{"compound": "amorphous SiO2 between Mo(110) electrodes with 1.8 more O per nm²", "system": "model's 3 Mo atoms bonded to ten Mo in the electrode in a stack", "method": "PBEsol on r²SCAN geometries", "remark": "atoms' shifts narrowly missed their lab check; one small model of the interface; the stack has a lower, rebuilt form", "mean initial-state Mo 3d binding-energy shift (relative to the mean line inside the electrode) [eV]": -0.14, "lowest initial-state Mo 3d binding-energy shift (relative to the mean line inside the electrode) [eV]": -0.18, "highest initial-state Mo 3d binding-energy shift (relative to the mean line inside the electrode) [eV]": -0.12}